Compound	Space group	System	Method	Remark	Result
orthorhombic HoGa2	Imma, No. 74	-	RPBE	-	RPBE-calculated hydrogen adsorption energy ΔE_H* -0.22 eV
tetragonal Mn8Ir9Au5Al4	P4/mmm, No. 123	(001) surface	DFT (r2SCAN)	on the second side of (001), next to Au	r2SCAN energy of H2O fragments coadsorbed on neighboring sites 0.93 eV
tetragonal Mn3Os2Ir4	I4/mmm, No. 139	-	DFT (r2SCAN)	-	volume 13.8 Å^3/atom
rhombohedral Ti2TcFe	R-3m, No. 166	(0001) surface	DFT (r2SCAN)	-	surface energy per unit area 2.63 J/m^2
orthorhombic TaNbSi	Fmmm, No. 69	-	DFT (r2SCAN)	-	ρ_calc 10.35 g/cm3; decomposition energy (negative if stable) 30 meV atom⁻¹; cohesive energy per atom 6.97 eV/atom; density of states at the Fermi energy 0.52 per eV per atom
orthorhombic Sc2Hf3Ge4	Pnma, No. 62	(001) surface	DFT (r2SCAN)	-	work function Φ 3.89 eV
orthorhombic RaPd5	Pnma, No. 62	-	DFT (r2SCAN)	-	ρ_calc 9.98 g/cm3; decomposition energy (negative if stable) 55 meV atom⁻¹; cohesive energy per atom 3.90 eV/atom; density of states at the Fermi energy 0.85 per eV per atom
SrLa2O4	Fd-3m	-	hybrid DFT (HSE06)	-	volume 19.5 Å^3/atom
orthorhombic LaLuO3	-	-	r2SCAN+U, at the excited state's structure	-	E_CBM − E(Ce³⁺ 5d) 0.80 eV
tetragonal TaIr7	P4/mmm, No. 123	(112) surface	DFT (r2SCAN)	-	surface energy per unit area 2.52 J/m^2
rhombohedral SnAs3	R-3m, No. 166	-	DFT (r2SCAN)	-	G 25 GPa; modulus of elasticity in tension 62 GPa
Ba2La2Bi3	P213	-	r2SCAN+rVV10	-	volume 37.9 Å^3/atom
orthorhombic Li5InTe3	Pnma, No. 62	-	hybrid DFT (HSE06)	-	calculated VBM–CBM gap 2.00 eV
Zr7Pb2C6	P-3m1	-	r2SCAN, for its lowest face	-	surface energy 0.16 J/m^2; electron work function 4.83 eV
rhombohedral TiAl12	R-3, No. 148	-	DFT (r2SCAN)	-	formation energy -0.09 eV/atom
tetragonal CuScTiSe2S2	P4122, No. 91	(001) surface	DFT (r2SCAN)	-	surface energy per unit area 0.53 J/m^2